Computed values

[DFT-r2SCAN] TiMg2Y3S8 (No. 166): Curie Weiss temperature = 4.4 K
[DFT-r2SCAN] Mn2BaSb2 (No. 139): Curie Weiss temperature = -1800 K, fastest magnon speed = 34 km/s
[DFT-r2SCAN] TiSiTe3 (R-3): Curie Weiss temperature = 40 K
[r2SCAN+U+rVV10] Fe(NO3)3·5H2O (No. 2): Curie Weiss temperature = -1.4 K
[DFT-r2SCAN] OsLu2LiO6 (No. 14): Curie Weiss temperature = -129 K
[DFT-r2SCAN] RhMgCa2O6 (No. 12): Curie Weiss temperature = -227 K
[DFT-r2SCAN] IrCu6O8Cl (No. 225): Curie Weiss temperature = -284 K
[DFT-r2SCAN] ScTiRuO6 (P-31c): Curie Weiss temperature = -147 K